Computed values

AlN was studied in GW (G0W0@PBE), where its calculated electronic band gap equals 5.79 eV. Experiment gives it a band gap of 6.2 eV (wurtzite, 300 K, direct).
Within r²SCAN, 1T-PtSe2 (space group P-3m1) (-2% [0001] uniaxial strain) is found to have a calculated electronic band gap of 0.00 eV. In experiments on PtSe2 (1T, P-3m1), the band gap is 0.62 eV (film, bilayer, scanning tunneling spectroscopy).
Within r2SCANh, Co2MgO4 (space group Pmmn) is found to have a calculated electronic band gap of 2.88 eV.
Ti4AlN3 (space group P63/mmc) (-0.8% biaxial strain in the (0001) plane) was studied in PW91, where its calculated electronic band gap equals 0.00 eV. As measured, unstrained Ti4AlN3 (P63/mmc) has a band gap of 0 eV (a metal, no gap).
Within HSEsol, Ge2Sb2Se5 (space group Cm) is found to have a calculated electronic band gap of 0.20 eV.
CdZnO2 (space group P3m1) (+1% biaxial strain in the (0001) plane) was studied in HSEsol, where its calculated electronic band gap equals 1.34 eV.
Within HSE06@PBE, MoTe8W3 (space group P-6m2) is found to have a calculated electronic band gap of 1.14 eV.
HfO8TiZr2 (space group Pm) (under +2.4% shear between [010] and [100]) was studied in PBE+U, where its calculated electronic band gap equals 2.71 eV.
An isolated sheet of AsClMgZn (biaxially strained in plane by +0.5%) was studied in HSE06, where its calculated electronic band gap equals 1.54 eV.
Within HSE06@PBE, SnGeSi2O8 (space group Cmmm) (at 15 GPa) is found to have a calculated electronic band gap of 5.24 eV.
Within r²SCAN, O4SiSn (space group I-4) (in the GeSiO4 lattice) is found to have a calculated electronic band gap of 3.73 eV.
Within HSE06, Ba2O6PbSn (space group P4/mmm) (P4/mmm-ordered, unlike-pair fraction 67%) is found to have a calculated electronic band gap of 0.62 eV.
BaCaHf2O6 (space group P4/mmm) was studied in WC, where its calculated electronic band gap equals 3.63 eV.
BiTl (space group Pm-3m) was studied in RPBE, where its calculated electronic band gap equals 0.00 eV.
Within HSEsol, ScAlSb2 (space group P3m1) (at 4 GPa) is found to have a calculated electronic band gap of 1.48 eV.
Within rSCAN, GaGeLi (space group P63mc) (-1% (0001) biaxial strain) (remark: doubtful: the gap is so narrow that the bands may be crossed or inverted) is found to have a calculated electronic band gap of 0.11 eV.